Computed values

Formula, System, Method, Remark, Result
SiO2(0001) α-quartz surface bearing 9.7 geminal silanols/nm², "reaction O-H* + AlMe3 → O-AlMe2* + CH4 (first ligand exchange), 1.44 nm² surface cell", RPBE//r2SCAN+rVV10, r2SCAN+rVV10 missed its lab check on barriers, "activation barrier (from the adsorbed state) 0.37 eV; transition-state energy (relative to the separated reactants) 0.47 eV; reverse barrier (from the adsorbed products) 1.86 eV; overall barrier (largest rise from any state to a later one, desorption included) 0.47 eV"
amorphous ternary oxide containing indium and zinc in a mole ratio of 1 to 5, "O atom (bonded to 2 In and 2 Zn; 3.54 Å from the defect) at interstitial H (charge -1; as H on metal; nearest metals Zn at 1.6 Å, Zn at 1.8 Å, Zn at 2.2 Å, Zn at 3.3 Å and Zn at 3.3 Å)", r²SCAN, "not checked against measurements; a learned potential made the glass; usually not the lowest form at this charge; includes a lasting rearrangement of the glass; without the cell's charged background, about 0.2 eV higher per unit of positive charge; with the core hole its sign may differ", initial-state O 1s binding-energy shift (relative to its element's mean in the defect-free film) -0.62 eV; initial-state O 1s binding-energy shift (relative to the same atom without the defect) 0.11 eV
product complex of the gas-phase abstraction Ru(PhEt)(chd) + F → Ru(cyclo[CH2CHCHCHCHCH])(PhEt) + HF, "doublet; PhEt: ethylbenzene, chd: 1,3-cyclohexadiene", ωB97X-D3(BJ), -, entropy at 298 K and 1 bar relative to the separated reactants -95.8 J/(mol K); total Hirshfeld charge on the first reactant's atoms 0.23 e; net spin population on the first reactant's atoms 1.00
zinc-blende ZnTe, "(Al_{Zn} + N_{Te}) complex, charge 0, C3v symmetry, atom: the defect's Al, with 1 N, 3 Te and 3 Zn as neighbours", r²SCAN, further local modes may be missing, "single-atom (Einstein) wavenumber (stiffest axis, with all other atoms held) 397 cm-1; single-atom (Einstein) wavenumber (middle axis, with all other atoms held) 249 cm-1; single-atom (Einstein) wavenumber (softest axis, with all other atoms held) 249 cm-1"